* PdCoSi2 in P2_1, under biaxial strain of -1.6% in the (001) plane: DFT (PBE) longest distance from Co to its first shell of neighbours 2.919 Å, strain normal to the (001) plane 2.377 %